{"formula": "chalcopyrite MgSnP2", "xc": "NEVPT2", "Co(II) ⁴T1(F) d–d band energy [eV]": 0.964, "d–d excitation energy to the ⁴T_1(P) state of Co(II) [eV]": 2.40}